Calculated properties

- a-SiO2 with 4.1 F/nm², reaction RuO4 → RuO4* (with its Ru=O added across a bond of the surface's Si, which opens), cell footprint 1.45 nm², gas pressure set to 10 Pa: transition-state theory on HSE06-D3(BJ)//r2SCAN+rVV10 (remark: r2SCAN+rVV10 missed its lab check on sticking probabilities; a higher saddle may lie on the way; an unconfirmed saddle; one patch of a glass that a learned potential made; the product can fall back, so it assumes a further step that takes 1 s; the product is barely a minimum; the slab has a lower form; with estimated vibrations) log10 of the net rate per site in s⁻¹ at 150 °C, ignoring competing reactions -20.8, log10 of the net rate per site in s⁻¹ at 250 °C, ignoring competing reactions -19.2, log10 of the net rate per site in s⁻¹ at 350 °C, ignoring competing reactions -18.1, log10 of the net rate per site in s⁻¹ at 450 °C, ignoring competing reactions -17.3
- amorphous Al2O3 with 7.2 OH per nm², reaction O-[C4H12NSi]* + WF6 → O-WF5* + [C4H12NSi]F at a full inhibitor layer of bis(dimethylamino)dimethylsilane (bound by SiMe2(NMe2)2 + H* → SiC4H12N* + C2H7N; 1.8 per nm²), less one molecule per cell,, 1.11 nm² cell, gas at 10 Pa: transition-state theory on rev-vdW-DF2//r2SCAN+rVV10 (remark: not checked against measurements; an unconfirmed saddle; one patch of a glass that a learned potential made; other bonds change too; the slab has a lower form; with estimated vibrations) log10 of the net rate per site in s⁻¹ at 250 °C, ignoring competing reactions -1.3, log10 of the net rate per site in s⁻¹ at 400 °C, ignoring competing reactions -1.3, log10 of the net rate per site in s⁻¹ at 550 °C, ignoring competing reactions -1.3
- Ru(0001) (clean surface), reaction C6H18NSi2* + H2O → SiMe3(NHSiMe3) + OH* at a full inhibitor layer of hexamethyldisilazane (bound by SiMe3(NHSiMe3) → Si2C6H18N* + ½ H2; 1.9 per nm²), cell footprint 1.57 nm², gas pressure set to 10 Pa: transition-state theory on optB88-vdW//r2SCAN+rVV10 (remark: r2SCAN+rVV10 missed its lab check on layers' densities and losses; the loss may only thin the layer) log10 of the net rate per site in s⁻¹ at 150 °C, ignoring competing reactions -2.1, log10 of the net rate per site in s⁻¹ at 250 °C, ignoring competing reactions -1.5, log10 of the net rate per site in s⁻¹ at 350 °C, ignoring competing reactions -1.0, log10 of the net rate per site in s⁻¹ at 450 °C, ignoring competing reactions -0.7
- amorphous Si3N4 surface with 4.3 NH2 nm⁻² and 4.3 NH nm⁻², reaction NH2* + FC6H4NH2 → C6H5FN* + NH3, cell footprint 1.16 nm², gas pressure set to 10 Pa: transition-state theory on optB88-vdW//r2SCAN+rVV10 (remark: r2SCAN+rVV10 missed its lab check on sticking probabilities; its edge-sharing tetrahedra may be unusually reactive; one patch of a glass that a learned potential made; the adsorbed and transition states count from slightly different forms of the surface; the slab has a lower form; with estimated vibrations) log10 of the net rate per site in s⁻¹ at 150 °C, ignoring competing reactions -10.8, log10 of the net rate per site in s⁻¹ at 250 °C, ignoring competing reactions -9.1, log10 of the net rate per site in s⁻¹ at 350 °C, ignoring competing reactions -7.8, log10 of the net rate per site in s⁻¹ at 450 °C, ignoring competing reactions -6.9
- a-HfO2 with an OH site density of 6.7 sites/nm², reaction BuNH2 → C4H10N* + H* (by N-H scission; BuNH2 = butylamine), cell footprint 1.19 nm², gas pressure set to 10 Pa: transition-state theory on HSE06-D3(BJ)//r2SCAN+rVV10 (remark: r2SCAN+rVV10 missed its lab check on sticking probabilities; a lower path may exist; one patch of a glass that a learned potential made; the product can fall back, so it assumes a further step that takes 1 s; with estimated vibrations) log10 of the net rate per site in s⁻¹ at 150 °C, ignoring competing reactions -12.8, log10 of the net rate per site in s⁻¹ at 250 °C, ignoring competing reactions -10.7, log10 of the net rate per site in s⁻¹ at 350 °C, ignoring competing reactions -11.0, log10 of the net rate per site in s⁻¹ at 450 °C, ignoring competing reactions -11.4
- W(110) (clean surface), reaction Hf(NEtMe)4 → C12H31HfN4* + H* (by C-H scission; Hf(NEtMe)4 = tetrakis(ethylmethylamido)hafnium) at a full inhibitor layer of acetic acid (bound by AcOH → C2H3O2* + ½ H2; 7.4 per nm²), less one molecule per cell,, cell footprint 1.48 nm², gas pressure set to 10 Pa: transition-state theory on rev-vdW-DF2//r2SCAN+rVV10 (remark: not checked against measurements; an unconfirmed saddle; assumes that the H is carried off; with estimated vibrations) log10 of the net rate per site in s⁻¹ at 150 °C, ignoring competing reactions -24.6, log10 of the net rate per site in s⁻¹ at 250 °C, ignoring competing reactions -21.3, log10 of the net rate per site in s⁻¹ at 350 °C, ignoring competing reactions -19.0